r²SCAN+rVV10 shifted to the HSE06 gap predicts that S3SnSr in R-3, No. 148 has a n(0) of 2.41, an optical permittivity ε_opt of 5.78, an index of refraction at 589 nm of 2.58, a zero-frequency electronic birefringence Δn(0) of 0.075, a 589 nm birefringence of 0.112 and an Abbe coefficient of 8.9.